First-principles data

- intermetallic Ni3AuIn2 [P6/mmm, No. 191]: GGA-PBEsol elastic constant C33 221.9 GPa, elastic constant C44 39.33 GPa, Poisson's ratio (Hill average) 0.338, longitudinal speed of sound in a polycrystal 4.338 km/s, transverse speed of sound in a polycrystal 2.144 km/s, elastic Debye temperature 281.9 K
- Ca2Ni3CuSnSi [P3m1, No. 156]: GGA-PBEsol elastic constant C33 91.78 GPa, elastic constant C44 20.80 GPa, Poisson's ratio (Hill average) 0.277, longitudinal speed of sound in a polycrystal 4.758 km/s, transverse speed of sound in a polycrystal 2.643 km/s, elastic Debye temperature 333.4 K
- intermetallic Sc3Cu2Hg [P4/mmm, No. 123]: GGA-PBEsol elastic constant C33 134.9 GPa, elastic constant C44 58.60 GPa, Poisson's ratio (Hill average) 0.302, longitudinal speed of sound in a polycrystal 4.621 km/s, transverse speed of sound in a polycrystal 2.459 km/s, elastic Debye temperature 312.5 K
- tetragonal perovskite BaZrS3: r2SCAN meta-GGA elastic constant C33 155.4 GPa, elastic constant C44 25.89 GPa, Poisson's ratio (Hill average) 0.296, longitudinal speed of sound in a polycrystal 5.357 km/s, transverse speed of sound in a polycrystal 2.885 km/s, elastic Debye temperature 327.7 K
- ZnAl4As4Te [R3m], on the lattice of ZnAl4As4Se: HSE06 hybrid DFT elastic constant C33 152.2 GPa, elastic constant C44 34.47 GPa, Poisson's ratio (Hill average) 0.294, longitudinal speed of sound in a polycrystal 5.595 km/s, transverse speed of sound in a polycrystal 3.023 km/s, elastic Debye temperature 353.3 K
- CrMo3C2N2 [P3m1, No. 156]: GGA-PBEsol elastic constant C33 842.5 GPa, elastic constant C44 273.0 GPa, Poisson's ratio (Hill average) 0.222, longitudinal speed of sound in a polycrystal 9.119 km/s, transverse speed of sound in a polycrystal 5.454 km/s, elastic Debye temperature 848.4 K
- ordered Mg0.5Cd0.5Zn2Rh4Si [I4/mmm, No. 139]: r2SCAN meta-GGA elastic constant C33 263.5 GPa, elastic constant C44 102.4 GPa, Poisson's ratio (Hill average) 0.298, longitudinal speed of sound in a polycrystal 5.648 km/s, transverse speed of sound in a polycrystal 3.028 km/s, elastic Debye temperature 422.1 K
- TaTi2Si2C5 [P3m1, No. 156]: GGA-PBEsol elastic constant C33 302.6 GPa, elastic constant C44 45.05 GPa, Poisson's ratio (Hill average) 0.333, longitudinal speed of sound in a polycrystal 7.279 km/s, transverse speed of sound in a polycrystal 3.642 km/s, elastic Debye temperature 530.3 K